{"formula": "amorphous SiO2 with 4.1 OH per nm²", "case": "MoO2Br2 adsorbed, 1.45 nm² cell", "xc": "r2SCAN+rVV10", "remark": "one patch of a glass that a learned potential made; the slab has a lower form", "shortest distance from the molecule's O to the surface's H [angstrom]": 1.87, "net Bader charge on the adsorbed molecule [e]": 0.04}
{"formula": "amorphous Si3N4 with 4.3×10¹⁴ cm⁻² NH2 and 4.3×10¹⁴ cm⁻² NH", "case": "acetylacetone (enol) adsorbed, 1.16 nm² of surface per supercell", "xc": "r2SCAN+rVV10", "remark": "one patch of a glass that a learned potential made; the slab has a lower form", "shortest distance from the molecule's O to the surface's H [angstrom]": 2.11, "net Bader charge on the adsorbed molecule [e]": 0.00}
{"formula": "a-Al2O3 with a surface OH coverage of 7.2 per nm²", "case": "Mo(CO)6 adsorbed on a full inhibitor layer of 1,3-dimethylimidazol-2-ylidene (bound by IMe → IMe*; 0.9 per nm²), 1.11 nm² of surface per supercell", "xc": "r2SCAN+rVV10", "remark": "one patch of a glass that a learned potential made; the slab has a lower form", "shortest distance from the molecule's O to the surface's H [angstrom]": 2.04, "precursor Mo height above the top non-hydrogen atom of the undisturbed layer [angstrom]": -0.5, "net Bader charge on the adsorbed molecule [e]": -0.05}